DFT results

(111) face of bare copper, ordered monolayer of the thiol C12H23F3S (R-SH → RS* + ½ H2, R = 12,12,12-trifluorododecyl), 4.55 molecules per nm², 1 per cell / rev-vdW-DF2 (remark: not checked against measurements) / surface work function prior to functionalisation 5.08 eV
(110) face of bare tungsten, ordered monolayer of the thiol C11H24OS (R-SH → RS* + ½ H2, R = 11-hydroxyundecyl), 4.72 molecules per nm², 1 per cell / optB88-vdW on rev-vdW-DF2 geometries (remark: not checked against measurements; noisy by about 0.05 eV) / surface work function prior to functionalisation 5.07 eV
bare Mo(110), ordered monolayer of the carboxylic acid C12H24O3 (R-COOH → RCOO* + ½ H2, R = 11-hydroxyundecyl), 4.77 molecules per nm², 1 per cell / optB88-vdW on rev-vdW-DF2 geometries (remark: not checked against measurements; noisy by about 0.05 eV) / surface work function prior to functionalisation 4.85 eV
bare Au(111), ordered monolayer of the thiol C10H5F17S (R-SH → RS* + ½ H2, R = 1H,1H,2H,2H-perfluorodecyl), 2.75 molecules per nm², 1 per cell / optB88-vdW on rev-vdW-DF2 geometries (remark: not checked against measurements; noisy by about 0.05 eV; without the herringbone reconstruction) / surface work function prior to functionalisation 5.49 eV
bare TiN(100) surface, ordered monolayer of the alkyne C10H18 (R-C≡CH → RCC* + ½ H2, R = octyl), 3.74 molecules per nm², 1 per cell / optB88-vdW on rev-vdW-DF2 geometries (remark: not checked against measurements; noisy by about 0.05 eV) / surface work function prior to functionalisation 3.20 eV